Bi2O2S (P-3m1), +1% biaxial strain in the (0001) plane by PET-OMat-S (machine-learned potential) => lowest optical phonon at the zone centre (negative if imaginary) 62.22 cm⁻¹